DFT results

VIrSn in No. 216 was studied in DFT-r2SCAN (remark: signs depend on the cell's orientation), where its piezoelectric strain tensor component d14 equals -35.3 pC/N.